Computed values

According to DFT-r2SCAN, sinoite (Si2N2O) (-1.5% strain along the [001] axis, no transverse cell relaxation) has a ⟨dNN⟩ of 1.659 Å, a minimum first-shell distance around O of 1.625 Å and a first-shell O bond distance (max.) of 1.625 Å.